Simulation summary

- W on Zn's site with added H near the interface of amorphous HfO2 on amorphous InGaZn4O7, 0.3 Å into the amorphous HfO2 from interface 1: HSE06 hybrid DFT (remark: one site in one model; includes a wider rearrangement of the stack; not checked against measurements) dissociation energy for release of a free H atom, defect charge q = +3 in both initial and final states 1.37 eV, dissociation energy for release of a free H atom, defect charge q = +2 in both initial and final states 1.70 eV
- reaction Ir(Me-amd)(CO)2* + O* → Ir(CH3NC(CH3)NCH2)(CO)2* + OH* on Ir(111) precovered with 7.4 O per nm², 1.61 nm² cell, Me-amd: N,N'-dimethylacetamidinate: r²SCAN+rVV10//rev-vdW-DF2 (remark: the same calculation in rev-vdW-DF2 missed its lab check on clean surfaces' barriers) barrier height from the separately adsorbed reactants 1.22 eV
- additional lead atom in the amorphous Si3N4 matrix, charge +1, Fermi level at mid-gap, mean over cells' lowest sites: HSE06 on r²SCAN geometries (remark: not checked against measurements; a learned potential made the glass; the guest binds to a flaw of the glass in some cells; charge or spin leaves the guest in some cells) solution energy referenced to the isolated Pb atom -0.12 eV
- gas-phase dissociative electron attachment e⁻ + MnCp(CO)2(NCMe) → Mn(CO)2(NCMe)⁻ + Cp, NCMe: acetonitrile: ωB97M-V//ωB97X-D3(BJ) (remark: not checked against measurements; the double hybrid and the other functionals disagree; a ground state's spin is unsure; spin-contaminated) thermodynamic energy threshold E_thr at 0 K 2.47 eV
- initially bare monoclinic WO3(001), after adsorbing 3.7 HBr per nm², 1.08 nm² cell: r²SCAN+rVV10 ΔV_vac relative to the unmodified surface, referenced to the bulk-like potential in the slab interior 0.46 eV
- isolated Co adatom on Ta(110) with 25% Ge in the top layer: DFT (PBEsol) (remark: not checked against measurements; the adatom is metastable, as it's lower once it enters or rearranges the surface; it may sink or react before it hops; the clean slab's structure differs between functionals; the added element's arrangement is assumed) exchange diffusion barrier with a surface atom 0.275 eV
- indium zinc oxide (amorphous, 2 In per 1 Zn), In atom (bonded to 4 O at 2.07 to 2.14 Å), defect-free, quenched sample 6: r²SCAN with semicore states (remark: such values missed their lab check, which had only other elements; a learned potential made the glass) C_Q(¹¹⁵In) 199 MHz
- surface reaction SiH2I2* → SiH2I* + I* on silicon-terminated Mo3Si(110) precovered with 3.0 CO/nm², 1.35 nm² cell: harmonic transition-state theory on optB88-vdW//rev-vdW-DF2 (remark: the same calculation in rev-vdW-DF2 missed its lab check on clean surfaces' barriers; an adsorbed state may be short-lived) log10 of the reverse rate constant in s⁻¹ at 300 °C, per site at unit coverages 6.6
- reaction Ni(tmeda)Cl2* → Ni(CH3N(CH2)CH2CH2N(CH3)CH3)Cl2* + H* on Ni/Si-terminated NiSi(111) precovered with 2.6 N(CH3)2 per nm², 1.54 nm² cell, tmeda: tetramethylethylenediamine: rev-vdW-DF2 (remark: the barrier may be too low, as DFT didn't follow the whole path) carbon-hydrogen distance in the activated complex (bond being broken) 1.56 Å, absolute value of the transition-state imaginary frequency, frozen slab 805 cm-1, net charge on the adsorbate at the saddle point (Bader partitioning) -0.55 e, zero-point energy correction to the forward activation energy -0.23 eV
- H_i near the a-Al2O3/a-Si3N4 interface, 4.0 Å into the amorphous Si3N4 from interface 2, bonded to 1 N at charge +1, bonded to 1 N at charge -1: HSE06 hybrid DFT (remark: one site in one model; the H stays a proton, with its electrons on the stack's own atoms; this method missed its lab check; includes rebonding) configuration-coordinate difference ΔQ between the +1 and -1 charge states 9.7 amu^½ Å
- bilayer van der Waals heterostructure of MgCl2 on SnS2 in the antiparallel AbC AcB configuration, sites lettered from the bottom, anions in capitals, strained to a common lattice: optB86b-vdW (remark: not checked against measurements) VB edge position relative to E_vac on the upper side -6.769 eV, conduction band minimum relative to the top vacuum level -5.260 eV
- rock-salt ZnO co-doped with 4.17 at.% Li and 4.17 at.% Y (cation basis), stress-free, one quasi-random Zn44Li2Y2O48 cell: r²SCAN+rVV10 Zn effective coordination number 5.9, mean Zn bond length 2.127 Å, Y effective coordination number 6.0, mean Y bond length 2.226 Å, Li effective coordination number 5.6, mean Li bond length 2.176 Å
- single Zr adatom at a type-A step edge (square microfacet) of Ag(111): DFT (PBEsol) (remark: the same calculation in r2SCAN+rVV10 missed its lab check on metal adatoms; the adatom is metastable, as it's lower once it enters or rearranges the surface; functionals disagree on its spin) Ead at the lower side of the step edge (isolated-atom reference, negative = stable) -4.913 eV
- gaseous ZnMe(NHtBu), name: (tert-butylamido)(methyl)zinc: binary-encounter-Bethe (BEB) theory on G0W0 levels//ωB97X-D3(BJ) (remark: not checked against measurements) energy of the electron-impact ionisation cross-section maximum 78 eV
- ZrSe2 monolayer supported on a polar α-In2Se3-like Al2Se3 monolayer, 1×1 on 1×1 cells, the polar layer strained to fit, the polar layer's dipole towards ZrSe2, which lies on its fourfold side: optB86b-vdW (remark: not checked against measurements; rough, as the gap is nearly or fully closed) valence band offset (VBO) of ZrSe2 measured upward from the polar layer's valence band edge -0.402 eV, valence band maximum of ZrSe2 relative to the vacuum level below the polar layer -6.996 eV, conduction band edge difference (ZrSe2 minus polar layer) -1.713 eV, conduction band minimum of ZrSe2 relative to the vacuum level below the polar layer -6.598 eV
- V_N–Cl complex near the Si3N4/polar Al0.25Ga0.75N interface, 1.2 Å into the amorphous Si3N4 from interface 1, the metal face, (0001), of Al0.25Ga0.75N against Si3N4: HISS (remark: one site in one model; includes a wider rearrangement of the stack; the same calculation in HSE06 missed its lab check) +2/0 CTL relative to the Al0.25Ga0.75N VBM 3.57 eV